Task: estimate the TPSSh result for ordered CdSe<sub>0.25</sub>Te<sub>0.75</sub> (Cm, No. 8).
Answer: calculated VBM–CBM gap 1.18 eV

Task: estimate the BLYP result for the (001) surface of Sc2TiO5 (Cmcm) (20.0 Å film).
Answer: valence band maximum below the vacuum level 7.09 eV

Q: What does PET-OMat-S (machine-learned potential) give for a neutral indium-on-gold antisite (In<sub>Au</sub>) (4-fold site) in Ca<sub>2</sub>Au<sub>3</sub>InAl<sub>4</sub> (P-4m2, No. 115) (30-atom supercell, elemental reference states)?
A: The formation enthalpy is 0.84 eV.

Q: What does r2SCAN+D3(BJ) give for a selenium-on-bismuth substitution (Se<sub>Bi</sub>) (14-fold site) in Sr<sub>8</sub>Bi<sub>4</sub>OF<sub>2</sub> (I4/mmm, No. 139) (site fraction 1/8) (remark: doubtful)?
A: The substitution energy is -0.63 eV.

Task: estimate the DFT-r2SCAN result for a neutral Te vacancy (site 7 of 10) in HfVPd3Te10 (P1) (30-atom cell, from the pure elements) (remark: doubtful: it includes the strain energy of another functional's geometry).
Answer: formation enthalpy 1.07 eV

Q: What does DFT-HSE06 give for a neutral gallium-on-phosphorus antisite (Ga<sub>P</sub>) (site 2 of 2) in ordered GaP<sub>0.75</sub>Sb<sub>0.25</sub> (I-42m, No. 121) (supercell of 32 atoms)?
A: The calculated largest spacing between adjacent energy levels near the Fermi level is 0.333 eV and the calculated energy gap between occupied and unoccupied states is 0.000 eV.

Task: estimate the DFT-PBEsol result for a (001)-oriented surface of ZrAgAl (Cmcm, No. 63) (10.8 Å slab).
Answer: density of states N(E) averaged over approximately E<sub>F</sub> ± 0.2 eV 0.693 states/eV per atom

Task: estimate the optB88-vdW result for CaGaI<sub>3</sub> (C2/m, No. 12).
Answer: calculated largest spacing between adjacent energy levels near the Fermi level 3.002 eV and calculated energy gap between occupied and unoccupied states 3.002 eV

Task: estimate the SCAN+rVV10 result for a (010)-oriented surface of YScInN<sub>3</sub> (Pmmn, No. 59) (7.1 Å slab).
Answer: electron affinity χ 2.40 eV

Task: estimate the MACE-MPA-0 (machine-learned potential) result for a neutral Hf vacancy in HfNbO4 (P-421m) (24-atom cell, from the pure elements).
Answer: formation enthalpy 4.35 eV

Task: estimate the DFT-HSE06 result for ordered Zr<sub>2.5</sub>Ti<sub>0.5</sub>Zn<sub>2</sub> (P4/mmm, No. 123).
Answer: density of states N(E) averaged over approximately E<sub>F</sub> ± 0.2 eV 0.518 states/eV per atom

Q: What does DFT-r2SCAN give for a (010)-oriented surface of Cr<sub>4</sub>Fe (C2/m, No. 12) (8.0 Å slab) (remark: doubtful)?
A: The total magnetic moment per atom is 0.40 Bohr magnetons per atom.

Q: What does DFT-HSE06 give for a tin-on-silicon substitution (Sn<sub>Si</sub>) (site 5 of 5) in HfCo<sub>2</sub>NiSi<sub>5</sub> (P3m1, No. 156) (site fraction 1/20)?
A: The substitution energy is 1.04 eV.

Task: estimate the r2SCAN+rVV10 result for a (001)-oriented surface of LaCrS<sub>3</sub> (Pnma, No. 62) (6.5 Å slab).
Answer: total magnetic moment per atom 0.60 Bohr magnetons per atom

Task: estimate the mBEEF result for an arsenic-on-tantalum substitution (As<sub>Ta</sub>) (site 2 of 2) in 6R-TaSe<sub>2</sub> (site fraction 1/8).
Answer: density of states N(E) averaged over approximately E<sub>F</sub> ± 0.4 eV 0.350 states/eV per atom

Task: estimate the DFT-PBEsol result for Sc<sub>2</sub>BiSe (R3m, No. 160).
Answer: density of states N(E) averaged over approximately E<sub>F</sub> ± 0.4 eV 0.659 states/eV per atom

Task: estimate the DFT-PBEsol result for the (100) surface of Hf2Zr2CN (Cmmm) (15.1 Å film).
Answer: E<sub>vac</sub> − E<sub>F</sub> 3.44 eV

Task: estimate the DFT-PBEsol result for a neutral Ti-on-Zr antisite (site 2 of 2) in Zr2Ti2CrN5 (R3m) (40-atom cell, from the pure elements).
Answer: formation enthalpy 0.01 eV

Task: estimate the DFT (LDA) result for HgInCl (I4/mmm, No. 139).
Answer: density of states N(E) averaged over approximately E<sub>F</sub> ± 0.4 eV 0.088 states/eV per atom, single-crystal elastic constant C11 47.55 GPa, single-crystal elastic constant C12 49.27 GPa, single-crystal elastic constant C13 33.11 GPa, single-crystal elastic constant C33 56.21 GPa and single-crystal elastic constant C44 11.28 GPa

Q: What does DFT-r2SCAN give for a (10-10)-oriented surface of PtNi<sub>2</sub>Al<sub>3</sub> (P-3m1, No. 164) (7.2 Å slab)?
A: The γ<sub>surf</sub> is 1.83 J/m².

Q: What does SevenNet-l3i5 (machine-learned potential) give for a neutral native nitrogen interstitial (N<sub>i</sub>) in GaAl<sub>2</sub>N<sub>3</sub> (P4/nmm, No. 129) (48-atom supercell, elemental reference states)?
A: The formation enthalpy is 2.69 eV.

Q: What does BLYP give for a (110)-oriented surface of YTi<sub>2</sub>Ru<sub>3</sub> (P4/mmm, No. 123) (8.8 Å slab)?
A: The E<sub>vac</sub> − E<sub>F</sub> is 3.12 eV.

Q: What does SevenNet-0+D3(BJ) (machine-learned potential) give for Ba<sub>5</sub>Pb<sub>3</sub>O<sub>8</sub> (I4mm, No. 107)?
A: The highest zone-center phonon frequency of the computed cell is 407.3 cm-1.

Task: estimate the DFT-PBEsol result for Ir4AlIn2Sn3 (P2/m).
Answer: density of states N(E) averaged over approximately E<sub>F</sub> ± 0.4 eV 0.360 states/eV per atom and excess enthalpy over a mechanical mixture of P2/m Ir<sub>4</sub>In<sub>3</sub>Sn<sub>3</sub> and P2/m Ir<sub>4</sub>Al<sub>3</sub>Sn<sub>3</sub> -20.15 meV per atom